Calculated properties

Formula	Space group	Case	Functional	Ionization energy [eV]
CaHfO3 (calcium hafnate)	R-3	(11-20) surface, t_film = 5.5 Å	DFT (LDA)	6.24